Q: What does r2SCAN+rVV10 give for a surface Ni atom (bonded to 5 Si, and to Cl of the adsorbate; level with the adsorbate-free surface's top heavy atom) beside reacted MoCl5 (split into Cl4Mo (on Ni and Si) and Cl (on Si)) on clean (010)-oriented NiSi surface (Pnma convention, b shorter than a and c) (surface concentration Γ = 0.89 nm⁻²) (remark: the thin slab distorts; the surface is metastable, as it has a lower form; other products may be lower)?
A: The shortest bond length Ni-Si is 2.32 Å, the longest bond length Ni-Si is 2.52 Å and the bond length Ni-Cl (to the adsorbate) is 2.53 Å.